DFT results

Formula, Case, Functional, Remark, "Vacancy-assisted diffusion activation energy measured from the Ta self-diffusion value (difference of migration barriers, less the binding to the vacancy) [eV]"
K at an Ta site in a-TaC, mean of the per-site values, RPBE on r²SCAN geometries, not checked against measurements; a learned potential made the glass; some hops differ from the host atom's; only 1 site gave a value; sites were chosen for an easy hop of the host's atom, -2.52